Q: What does hybrid DFT (HSE06) give for Ag5Al3Se6I2 in I-43m?
A: The calculated minimum direct band gap is 2.01 eV.